| formula | case | method | remark | decadic logarithm of the reactive sticking coefficient at 300 °C in the absence of blocking by the layer |
|---|---|---|---|---|
| N2H4* → NH2NH* + H* on Mo(110) already carrying 3.6 × 10¹⁴ PF3/cm² | surface cell area 1.12 nm² | harmonic transition-state theory on rev-vdW-DF2 | this method missed its lab check on clean surfaces' barriers; the barrier may be too high, as the path starts above the reactants' lowest state; any barrier to entering the layer is left out | 0.0 |
| the reaction CH3OH* → CH2OH* + H* on Rh(111) precovered with 2.5 Me-amd per nm² | 1.57 nm² cell, Me-amd: N,N'-dimethylacetamidinate | harmonic transition-state theory on r2SCAN+rVV10//rev-vdW-DF2 | the same calculation in rev-vdW-DF2 missed its lab check on clean surfaces' barriers; any barrier to entering the layer is left out; the slab's lower magnetic state isn't used | -2.2 |
| CH3CH(CH3)OH* → CH3CH(CH2)OH* + H* on Ru(0001) already carrying 2.0 × 10¹⁴ CH2CHCHCH2/cm² | surface cell area 1.02 nm² | harmonic transition-state theory on RPBE//rev-vdW-DF2 | any barrier to entering the layer is left out; may be too fast, as any rise to the separated fragments isn't counted | -15.2 |
| reaction IrCp(CO)2* → IrCp(CO)* + CO* on Ir(111) precovered with 5.6 CO per nm² | surface cell area 1.61 nm² | harmonic transition-state theory on rev-vdW-DF2 | this method missed its lab check on clean surfaces' barriers; may be too fast, as any rise to the separated fragments isn't counted | 0.0 |